Q: What does DFT (PBEsol) give for a neutral Ti vacancy (site 2 of 3) in Ti6InAlC2 (space group P4/mmm) (30-atom cell)?
A: The average outward displacement of the defect's nearest neighbors is -0.034 angstrom and the maximum host-atom displacement Δr_max is 0.089 angstrom.

Task: estimate the SevenNet-0 (machine-learned potential) result for the (010) surface plane of N2 Sc1 Y1 (space group C2/m, monoclinic) (slab thickness = 5.0 Å).
Answer: surface energy per unit area 2.37 J m⁻²

Task: estimate the r2SCAN meta-GGA result for the (110) surface plane of zinc-blende GaBi (space group F-43m, cubic) (slab thickness = 9.0 Å).
Answer: surface energy per unit area 0.40 J m⁻²

Q: What does DFT (PBEsol) give for the (100) surface plane of S1 Te2 Zn3 (space group I-4m2, tetragonal) (slab thickness = 6.3 Å)?
A: The conduction band minimum below the vacuum level is 3.92 eV.

Task: estimate the PBE+D3(BJ) result for CsCl-type LaHg (remark: doubtful).
Answer: electronic density of states near the Fermi level (within about 0.4 eV) 1.156 states/eV per atom

Task: estimate the HSE06@PBE result for Ge2 Si1 (space group C2/m, monoclinic).
Answer: calculated bandgap energy 0.98 eV

Task: estimate the DFT (PBE) result for Te substituting for P in zinc-blende AlP (space group F-43m) (1 in 16).
Answer: unit cell dimension a 5.538 angstrom, average bond length at the dopant site (4 nearest neighbors) 2.703 angstrom and per-atom volume change ΔV/V0 1.804 %

Task: estimate the vdW-DF2 result for a selenium-for-sulfur substitution in Ga1 P1 S1 Zn1 (space group R3m, rhombohedral) (substituted fraction x = 1/7) (remark: doubtful: it includes the strain energy of another functional's geometry).
Answer: substitution energy E_sub 0.57 eV

Q: What does DFT-LDA give for the (110) surface plane of beta-GaN (slab thickness = 9.5 Å)?
A: The conduction band minimum below the vacuum level is 4.49 eV.
Measurements on GaN (wurtzite, P63mc) find an electron affinity of 4.1 eV (298 K).

Task: estimate the WC result for the (001) surface plane of Ba1 Hf1 La2 O6 (space group P21/c, monoclinic) (slab thickness = 8.7 Å).
Answer: ionization energy 3.80 eV

Q: What does DFT (PBEsol) give for a nitrogen-for-carbon substitution (site 2 of 3) in C5 Hf2 Ta3 (space group R-3m, rhombohedral) (N doping level: 20%)?
A: The electronic density of states near the Fermi level (within about 0.4 eV) is 0.273 states/eV per atom.

Task: estimate the PBE0@PBE result for the (100) surface plane of beta-Ga2O3 (space group C2/m, monoclinic) (slab thickness = 12.1 Å).
Answer: ionization energy 8.79 eV

Task: estimate the PET-MAD-S 1.6+D3(BJ) (machine-learned potential) result for S2 Se1 Te1 Zn4 (space group Cm, monoclinic) (remark: without LO-TO splitting).
Answer: highest Γ-point phonon frequency 314 cm^-1

Q: What does PET-OMat-S (machine-learned potential) give for the (110) surface plane of Mo1 Ti1 (space group C2/m, monoclinic) (slab thickness = 6.9 Å)?
A: The surface energy per unit area is 2.27 J m⁻².

Task: estimate the LAK result for a sheet of Mo1 S1 Te1 (remark: doubtful).
Answer: ionization energy 6.11 eV

Q: What does r2SCAN meta-GGA give for C3 Li2 Na1 (space group Imm2, orthorhombic)?
A: The average distance between Na and its 7 nearest neighbours is 2.599 angstrom.

Q: What does HSE06 hybrid DFT give for the (110) surface plane of chalcopyrite BeSiN2 (slab thickness = 8.6 Å)?
A: The conduction band minimum below the vacuum level is 3.09 eV.

Q: What does HSE06 hybrid DFT give for Cd1 Mg1 Mo1 O8 W1 (space group P2, monoclinic)?
A: The calculated bandgap energy is 4.01 eV.

Q: What does DFT (PBE) give for H substituting for O in CaCl2-type TiO2 (space group Pnnm) (under -1.5% of biaxial strain in the (100) plane, 6.25% H) (remark: doubtful)?
A: The cell spin magnetic moment is 0.156 μB and the maximum local spin moment is 0.021 μB.

Q: What does DFT (PBE) give for a tantalum-for-zirconium substitution (site 1 of 2) in Hf1 O8 Zr3 (space group Amm2, orthorhombic) (substituted fraction x = 1/6) (remark: doubtful)?
A: The maximum local spin moment is 0.330 μB.

Task: estimate the PBE+D3 result for a neutral vacant phosphorus site in As3 Be4 Ca2 P1 (space group P1, triclinic) (50-atom supercell, referenced to the pure elements) (remark: doubtful: it includes the strain energy of another functional's geometry).
Answer: E_form 4.08 eV

Task: estimate the DFT (PBE) result for GaAl5P6 (space group Pmm2).
Answer: average high-frequency dielectric constant 8.523 and orientationally averaged refractive index in the long-wavelength limit 2.920

Task: estimate the PET-MAD-S 1.6 (machine-learned potential) result for Ge2 Si1 Sn1 (space group R3m, rhombohedral).
Answer: cell volume per atom 25.0 Å3/atom

Q: What does DFT (PBE) give for a (110) film of Mn1 Ni2 Si1 (~8 Å thick, outermost Mn replaced by Be)?
A: The calculated bandgap energy is 0.00 eV.

Q: What does r2SCAN meta-GGA give for Cu substituting for Ti (site 1 of 2) in HfZrTi2S8 (space group Pm) (1 in 4) (remark: doubtful: it includes the strain energy of another functional's geometry)?
A: The substitution energy E_sub is 5.49 eV.

Task: estimate the PBE+D4 result for Al3 As2 In1 P2 (space group Fmm2, orthorhombic).
Answer: direction-averaged hole mass mh (harmonic mean) 0.247 m₀

Q: What does DFT (PBE) give for a zinc-for-aluminum substitution in Al1 Ba1 H1 Si1 (space group P3m1, trigonal) (+0.5% biaxial strain in the (0001) plane (indexed on the ordered cell), 1 in 9) (remark: doubtful)?
A: The cell spin magnetic moment is 0.226 μB and the maximum local spin moment is 0.011 μB.

Task: estimate the revPBE result for B2 CaCd (space group Pm-3m, cubic).
Answer: cell volume per atom 29.6 Å3/atom

Q: What does optB86b-vdW give for a sheet of As1 P1 Te3 (space group C2/m, monoclinic) (2-layer)?
A: The conduction band minimum below the vacuum level is 4.27 eV.

Q: What does DFT-LDA give for a sheet of As1 Ga2 I1 (space group Cm, monoclinic) (2-layer) (remark: doubtful)?
A: The electron work function is 4.59 eV.

Task: estimate the DFT (PBEsol) result for Ge1 S2 Sc2 Se1 Te1 (space group Imm2, orthorhombic).
Answer: E_form -1.19 eV/atom

Q: What does PET-OMat-S (machine-learned potential) give for Al1 B1 P2 (space group P-4m2, tetragonal) (remark: doubtful: the cell and its end members may not have kept one structure)?
A: The alloy formation enthalpy from the F-43m parent compounds AlP and BP is 258.0 meV/atom.